Calculated properties

Cl2PtTe, neutral vacant Te site (Va_Te) in a sheet, cell size N_atoms = 32 | HSE | ionization potential: 7.35 eV
BrF2GeTl (P2_1/m), isolated sheet, 1 layer thick | rVV10 | ionization potential: 5.82 eV
I3InMn, (110)-cut slab, thickness t ≈ 8 Å (ordered-cell indices), Br substitution at the outermost I sites | DFT-LDA | ionization potential: 5.73 eV
Mg2Te5Zn3 (I-4m2), (100) face, 8.8-Å-thick slab | HSE | ionization potential: 5.98 eV
Bi2CTi6 (I4/mmm), (101) face, 4.8-Å-thick slab | HSE | ionization potential: 4.20 eV
AlAs4In4P (I-4m2), (100) face, 4.2-Å-thick slab | DFT-LDA | ionization potential: 5.39 eV
AlGa2N3 (C222_1), (110) face, 8.5-Å-thick slab | r²SCAN | ionization potential: 5.87 eV
AgF4Sc (P2_1/c), (010) face, 10.3-Å-thick slab | MS-PBEl | ionization potential: 6.34 eV
AuCaNSr (Cmcm), (110) face, 10.8-Å-thick slab | SCAN | ionization potential: 2.56 eV
MnO8Pt3 (R-3m), isolated sheet, 1 layer thick | HSE (remark: not the ground state) | ionization potential: 8.45 eV
AuCoF6 (P-1), sheet, 2 layers | HSE | ionization potential: 10.29 eV
PbCdOCl2 (P21/c), (010) surface, 6.0 Å film | r²SCAN | ionization potential: 7.19 eV
F6GeSr (Fm-3m), (001) face, 12.6-Å-thick slab | GGA-PBEsol | ionization potential: 8.80 eV
Br2Cl4PdTl2 (I4/mmm), (100) face, 10.4-Å-thick slab | GGA-PBEsol | ionization potential: 6.82 eV
antifluorite CMg2, (110) face, 15.3-Å-thick slab | TASK | ionization potential: 3.75 eV
ReSTe (P-1), isolated sheet, N = 2 layers | HSE06+D3 | ionization potential: 5.45 eV